| Formula | Space group | System | Method | Elastic constant C33 [GPa] | Elastic constant C44 [GPa] | Poisson's ratio (Hill average) | Longitudinal speed of sound in a polycrystal [km/s] | Transverse speed of sound in a polycrystal [km/s] | Elastic Debye temperature [K] |
|---|---|---|---|---|---|---|---|---|---|
| intermetallic ScCo₂Ga₄ | R3̄m | in the unit cell of ScIr₂Ga₄ | DFT-PBEsol | 133.5 | 28.47 | 0.323 | 4.245 | 2.170 | 288.1 |